DFT results

[DFT (r2SCAN)] Al (Fm-3m), F_Al–H_i pair (with F off-center), 108-site cell, pair separation 2.19 Å, 2 common host neighbours, F with 3 and H with 4 Al neighbours: minimum H-Al distance = 1.81 Å